DFT results

Compound; Functional; Remark; Result
Zr substitution at Mo paired with a neighbouring H adatom, free-standing 2D 2H-MoSe2; rev-vdW-DF2; "the same atoms are lower as another defect; not checked against measurements"; formation energy when neutral (from hcp Zr, H2 gas and bcc Mo) -0.16 eV
Ni_Pt + V_Se complex in suspended monolayer 1T-PtSe2; r2SCAN+rVV10; "depends on the cell's size; a lower bound, as the guest's own compounds aren't counted; not checked against measurements"; "formation energy of the neutral defect, Pt-rich, relative to face-centred cubic Ni 1.79 eV; formation energy of the neutral defect, Se-rich, relative to face-centred cubic Ni 1.25 eV"
2C_S (adjacent sites, opposite S planes) in freestanding 1L 2H-MoS2; r2SCAN+rVV10; "a lower bound, as the guest's own compounds aren't counted; not checked against measurements"; "charge-neutral formation energy, Mo-rich limit, C from graphite 4.47 eV; charge-neutral formation energy, S-rich limit, C from graphite 7.24 eV"
Ni_ad on free-standing puckered single-layer SnSe; HSE06; "the same atoms are lower as another defect; a hybrid suits the metal reservoir poorly; not checked against measurements"; formation energy of the neutral defect relative to bulk fcc Ni 1.04 eV
an adatom of Pd on free-standing monolayer GaS; r2SCAN+rVV10; not checked against measurements; formation energy of the neutral defect relative to bulk fcc Pd 2.14 eV
substitutional Se on the S sublattice next to an adjacent V_S in the same S sublayer of unsupported monolayer 2H-WS2; rev-vdW-DF2; "a lower bound, as the guest's own compounds aren't counted; not checked against measurements"; "formation enthalpy of the neutral defect in the W-rich limit, with the Se chemical potential set by solid Se 0.94 eV; formation enthalpy of the neutral defect in the S-rich limit, with the Se chemical potential set by solid Se 3.43 eV"
freestanding GaSe monolayer with one Se atom replaced by CH; HSE06; not checked against measurements; formation energy when neutral (from graphite, H2 gas and solid Se) 3.16 eV
CH_Se substitutional complex in monolayer 1T-ZrSe2 without substrate; r2SCAN+rVV10; "depends on the cell's size; a lower bound, as the guest's own compounds aren't counted; not checked against measurements"; "charge-neutral formation energy, Zr-rich limit, C from graphite, H from the H2 molecule 0.79 eV; charge-neutral formation energy, Se-rich limit, C from graphite, H from the H2 molecule 3.04 eV"
NH2 at an tellurium site in freestanding monolayer 2H-MoTe2; rev-vdW-DF2; not checked against measurements; formation energy when neutral (from N2 gas, H2 gas and solid Te) 0.49 eV
vacancy of In beside an adatom of H in free-standing monolayer InSe; r2SCAN+rVV10; not checked against measurements; formation energy of the neutral defect relative to gas-phase H2 and solid In 2.07 eV
Al_S in free-standing monolayer 1T-HfS2; HSE06; "depends on the cell's size; a lower bound, as the guest's own compounds aren't counted; not checked against measurements"; "formation energy of the neutral defect, Hf-rich, relative to face-centred cubic Al 2.47 eV; formation energy of the neutral defect, S-rich, relative to face-centred cubic Al 5.13 eV"